YPt<sub>2</sub>Ge<sub>2</sub> (P4/nmm)
functional: r2SCAN
remark: has imaginary modes
most imaginary phonon frequency: -41 cm-1
highest phonon frequency: 259 cm-1

Cs2LiMnO4 (Cmc21)
functional: r2SCAN+U
mean on site force constant (Cs): 39 N/m
mean on site force constant (Li): 75 N/m
mean on site force constant (Mn): 680 N/m
mean on site force constant (O): 205 N/m

Na<sub>3</sub>TlO<sub>2</sub> (Pnma), conduction-band electrons
functional: HSE06 + SOC
highest power factor over relaxation time (300 K): 7.7 ×10¹⁰ W/(m K² s)
highest power factor over relaxation time (600 K): 17 ×10¹⁰ W/(m K² s)
highest power factor over relaxation time (900 K): 26 ×10¹⁰ W/(m K² s)

AgCoPO4 (P-1)
functional: r2SCAN+U
vibrational free energy (50 K): 76 meV/atom
vibrational free energy (100 K): 74 meV/atom
vibrational free energy (200 K): 62 meV/atom
vibrational free energy (298 K): 43 meV/atom
vibrational free energy (600 K): -49 meV/atom
vibrational free energy (1000 K): -224 meV/atom